Crystal & Symmetry & System & Method & Ionization energy [eV] \\
\hline
high-pressure UO₃ & - & (100) face, film thickness 5.2 Å & HSE06 & 8.69 \\
ordered Cd₀.₆Zn₀.₄S & - & film with its surfaces parallel to the (100) planes, thickness ≈ 8 Å, indexed as {110} in the underlying cubic cell, Te substituted for the outermost S & HSE06 & 5.35 \\
layered perovskite K₂ZnF₄ & - & (001) face, film thickness 13.0 Å & PBEsol & 5.39 \\
Cs₃K₂AuAs₂ & R3̄m & (112̄0) face, film thickness 11.9 Å & N12 & 1.79 \\